Calculated properties

With DFT (PBEsol), we obtain for the Zr-W-Pt compound Zr6WPt (I4/mmm) (lattice fixed to that of Nb6WPt) an electronic DOS in a window of about ±0.2 eV centered on the Fermi energy of 1.061 states/eV per atom. Calculations on cobalt hafnium niobium silicide (Co4HfNbSi4) (Cmmm) with HISS yield a bulk modulus K of 234 GPa.